## tetragonal Rb2Na2SSe (space group P4mm, tetragonal)
WC results
computed band gap: 1.29 eV